With r2SCAN on HSE06 geometries, we obtain for Mg on Si's site next to interstitial O in 4H-SiC [P63mc] (4H polytype, charge -1, spin 1/2, on the quasi-cubic site of Si, about Cs symmetry, nucleus: C with 4 Si at 1.86 to 1.90 Å, 2.83 Å from the atom with the most spin, mean of 2 alike) (remark: in a test radical the isotropic part was over 25% off the all-electron value) a ¹³C Fermi contact term a of 22.9 MHz and an axial component b of the carbon-13 hyperfine tensor (A∥ = a + 2b) of 4.18 MHz.
Calculations on Mg on C's site next to Sn on C's site in C [Fd-3m] (charge +2, spin 1, about C3v symmetry, nucleus: C with 4 C at 1.50 to 1.55 Å, 1.5 Å from the atom with the most spin, mean of 3 alike) with r2SCAN on HSE06 geometries (remark: probably depends on the cell's size; in a test radical the isotropic part was over 25% off the all-electron value) yield a ¹³C Fermi contact term a of -4.00 MHz and an axial component b of the carbon-13 hyperfine tensor (A∥ = a + 2b) of 0.72 MHz.